{"compound": "PdSi3 on a-ZrO2", "method": "r2SCAN", "remark": "a learned potential made the glass; this method failed a lab check: effective work function on HfO₂", "effective work function [eV]": 3.856}
{"compound": "crystalline PtRu on amorphous ZrO2 with 7 O/nm² between them", "method": "r2SCAN", "remark": "a learned potential made the glass; this method failed its lab check", "effective work function [eV]": 6.117}